rock-salt MgO, chlorine at an interstitial site, minimum-energy geometry along the jump path | DFT (PBEsol) (remark: not checked against measurements) | lowest principal value of the elastic dipole (positive if it expands the crystal) (charge +1, Fermi level at the valence band top): 22.3 eV | middle principal value of the elastic dipole (positive if it expands the crystal) (charge +1, Fermi level at the valence band top): 24.4 eV | highest principal value of the elastic dipole (positive if it expands the crystal) (charge +1, Fermi level at the valence band top): 34.6 eV
corundum (Al2O3), gold incorporated on the aluminum sublattice, charge-state-specific ground-state geometry | r2SCAN meta-GGA (remark: the supercell may bias an open shell's anisotropy; not checked against measurements) | lowest principal value of the elastic dipole (positive if it expands the crystal) (charge -1, Fermi level at the valence band top): 13.1 eV | middle principal value of the elastic dipole (positive if it expands the crystal) (charge -1, Fermi level at the valence band top): 24.2 eV | highest principal value of the elastic dipole (positive if it expands the crystal) (charge -1, Fermi level at the valence band top): 29.5 eV
4H-SiC, nitrogen–vacancy defect pair (N(C)–v(C)), charge-state-specific ground-state geometry | DD-r²SCAN (remark: not checked against measurements) | lowest principal value of the elastic dipole (positive if it expands the crystal) (charge 0): -24.5 eV | middle principal value of the elastic dipole (positive if it expands the crystal) (charge 0): -3.1 eV | highest principal value of the elastic dipole (positive if it expands the crystal) (charge 0): 15.9 eV
rutile GeO2, nitrogen–vacancy defect pair (N(O)–v(O)), charge-state-specific ground-state geometry | DD-r²SCAN (remark: not checked against measurements) | lowest principal value of the elastic dipole (positive if it expands the crystal) (charge +1, Fermi level at the valence band top): 0.2 eV | middle principal value of the elastic dipole (positive if it expands the crystal) (charge +1, Fermi level at the valence band top): 7.7 eV | highest principal value of the elastic dipole (positive if it expands the crystal) (charge +1, Fermi level at the valence band top): 11.0 eV
w-AlN, hafnium–oxygen defect pair (Hf(Al)–O(N)), charge-state-specific ground-state geometry | HSE06 hybrid DFT (remark: not checked against measurements) | lowest principal value of the elastic dipole (positive if it expands the crystal) (charge +1, Fermi level at the valence band top): 7.8 eV | middle principal value of the elastic dipole (positive if it expands the crystal) (charge +1, Fermi level at the valence band top): 9.7 eV | highest principal value of the elastic dipole (positive if it expands the crystal) (charge +1, Fermi level at the valence band top): 15.4 eV
hcp Ru [P63/mmc], Li on Ru's site | DFT (PBEsol) (remark: this method missed its lab check) | lowest principal value of the elastic dipole (positive if it expands the crystal): -3.5 eV | middle principal value of the elastic dipole (positive if it expands the crystal): -3.5 eV | highest principal value of the elastic dipole (positive if it expands the crystal): -1.3 eV
β-Si3N4 [P63/m], Ge on Si's site next to a vacancy of Si, in its lowest form at each charge | HSE06 hybrid DFT (remark: not checked against measurements) | lowest principal value of the elastic dipole (positive if it expands the crystal) (charge -2, Fermi level at the valence band top): -5.5 eV | middle principal value of the elastic dipole (positive if it expands the crystal) (charge -2, Fermi level at the valence band top): 6.9 eV | highest principal value of the elastic dipole (positive if it expands the crystal) (charge -2, Fermi level at the valence band top): 11.0 eV
C16 CuAl2, molybdenum incorporated on the copper sublattice | RPBE (remark: not checked against measurements) | lowest principal value of the elastic dipole (positive if it expands the crystal): 4.4 eV | middle principal value of the elastic dipole (positive if it expands the crystal): 5.5 eV | highest principal value of the elastic dipole (positive if it expands the crystal): 5.5 eV
cubic Cu2O [Pn-3m, no. 224], zinc incorporated on the copper sublattice, charge-state-specific ground-state geometry | r2SCAN meta-GGA (remark: the supercell may bias an open shell's anisotropy; not checked against measurements) | lowest principal value of the elastic dipole (positive if it expands the crystal) (charge 0): 0.6 eV | middle principal value of the elastic dipole (positive if it expands the crystal) (charge 0): 1.3 eV | highest principal value of the elastic dipole (positive if it expands the crystal) (charge 0): 2.4 eV
wurtzite GaN [P63mc, no. 186], arsenic–arsenic defect pair (As(N)–As(N)), charge-state-specific ground-state geometry | HSE06 hybrid DFT (remark: not checked against measurements) | lowest principal value of the elastic dipole (positive if it expands the crystal) (charge +1, Fermi level at the valence band top): 32.5 eV | middle principal value of the elastic dipole (positive if it expands the crystal) (charge +1, Fermi level at the valence band top): 45.7 eV | highest principal value of the elastic dipole (positive if it expands the crystal) (charge +1, Fermi level at the valence band top): 46.3 eV
baddeleyite (ZrO2), iron incorporated on the zirconium sublattice, charge-state-specific ground-state geometry | DD-r²SCAN (remark: the spin is unsure; the supercell may bias an open shell's anisotropy; not checked against measurements) | lowest principal value of the elastic dipole (positive if it expands the crystal) (charge 0): -12.0 eV | middle principal value of the elastic dipole (positive if it expands the crystal) (charge 0): -3.7 eV | highest principal value of the elastic dipole (positive if it expands the crystal) (charge 0): 0.6 eV
cubic Y2O3 [Ia-3, no. 206], carbon–vacancy defect pair (C(O)–v(O)), minimum-energy geometry along the jump path | DFT (PBEsol) (remark: a rival form or path lies close; not checked against measurements) | lowest principal value of the elastic dipole (positive if it expands the crystal) (charge 0): -8.6 eV | middle principal value of the elastic dipole (positive if it expands the crystal) (charge 0): 0.2 eV | highest principal value of the elastic dipole (positive if it expands the crystal) (charge 0): 5.3 eV
cubic GaP, hydrogen at an interstitial site, charge-state-specific ground-state geometry | DD-r²SCAN (remark: not checked against measurements) | lowest principal value of the elastic dipole (positive if it expands the crystal) (charge -1, Fermi level at the valence band top): 0.0 eV | middle principal value of the elastic dipole (positive if it expands the crystal) (charge -1, Fermi level at the valence band top): 2.1 eV | highest principal value of the elastic dipole (positive if it expands the crystal) (charge -1, Fermi level at the valence band top): 2.1 eV
baddeleyite-type HfO2, nitrogen–vacancy defect pair (N(O)–v(O)), minimum-energy geometry along the jump path | r2SCAN meta-GGA (remark: a rival form or path lies close; not checked against measurements) | lowest principal value of the elastic dipole (positive if it expands the crystal) (charge -1, Fermi level at the valence band top): -1.5 eV | middle principal value of the elastic dipole (positive if it expands the crystal) (charge -1, Fermi level at the valence band top): -0.5 eV | highest principal value of the elastic dipole (positive if it expands the crystal) (charge -1, Fermi level at the valence band top): 4.8 eV
tetragonal ZrSiO4 [I41/amd, no. 141], phosphorus at an interstitial site, minimum-energy geometry along the jump path | DD-r²SCAN (remark: a rival form or path lies close; not checked against measurements) | lowest principal value of the elastic dipole (positive if it expands the crystal) (charge -1, Fermi level at the valence band top): 16.6 eV | middle principal value of the elastic dipole (positive if it expands the crystal) (charge -1, Fermi level at the valence band top): 22.1 eV | highest principal value of the elastic dipole (positive if it expands the crystal) (charge -1, Fermi level at the valence band top): 32.5 eV
cubic Sc2O3, fluorine–vacancy defect pair (F(O)–v(O)), charge-state-specific ground-state geometry | r2SCAN meta-GGA (remark: not checked against measurements) | lowest principal value of the elastic dipole (positive if it expands the crystal) (charge -1, Fermi level at the valence band top): 4.2 eV | middle principal value of the elastic dipole (positive if it expands the crystal) (charge -1, Fermi level at the valence band top): 6.2 eV | highest principal value of the elastic dipole (positive if it expands the crystal) (charge -1, Fermi level at the valence band top): 8.9 eV